Formula; Space group; Method; G [GPa]; Young's modulus (Y) [GPa]; measured
SrCu₃Mn₄O₁₂ (strontium copper manganese oxide); Im-3; r²SCAN+U; 129; 322; -
Nb₃Ga₂C (niobium gallium carbide); P4₁32; DFT (r2SCAN); 114; 287; -
Dy₃Ni₂Ge₃ (dysprosium nickel germanide); Cmcm; DFT (r2SCAN); 66.9; 165; -
Ra₄Ta₄O₁₁ (radium tantalum oxide); P4/mmm; DFT (r2SCAN); 93; 236; -
Rb₂GeS₃; C2/m; DFT (r2SCAN); 5; 15; -
Co2GeSi; P21; DFT (r2SCAN); 106; 273; -
cubic lead titanium oxide; -; DFT (r2SCAN); 103; 263; PbTiO3 (P4mm): Young's modulus 81 GPa (298 K)
HfZr4C4; C2/m; DFT (r2SCAN); 142; 339; -
AuInO2; P63/mmc; DFT (r2SCAN); 36; 100; -
MgAl₂ intermetallic; I4₁/amd; DFT (r2SCAN); 33; 85; -
CuFeO₅P; Pnma; r²SCAN+U; 60; 159; -
Zr₂S₃ (zirconium sulfide); P2₁/m; DFT (r2SCAN); 50; 125; -
YBr₂Cl; C2/m; r²SCAN+rVV10; 6; 15; -
RbNa₂YI₆ (rubidium sodium yttrium iodide); R3; r²SCAN+rVV10; 5; 14; -
Mo₆Ni₆C (molybdenum nickel carbide); Fd-3m; DFT (r2SCAN); 130; 339; -
Tm₄Ni₂C₅ (thulium nickel carbide); Pmm2; DFT (r2SCAN); 101; 248; -
IrVO₅ (iridium vanadium oxide); C2/c; r²SCAN+U; 47; 114; -
Mn4Fe2Ga3; P-3m1; DFT (r2SCAN); 43; 113; -
cadmium tin phosphide chalcopyrite; -; DFT (r2SCAN); 32; 81; -
MnFePd₆ intermetallic; P4/mmm; DFT (r2SCAN); 66; 177; -
CoSeO₄·5H₂O; P-1; r²SCAN+rVV10; 17; 45; -
TiPd2Al3; P4/mmm; DFT (r2SCAN); 66; 174; -
PrK₂CsSb₂O₆; P-3m1; r²SCAN+rVV10; 21.5; 54.2; -
Sc2Ni2Sn; P4/mbm; DFT (r2SCAN); 44; 116; -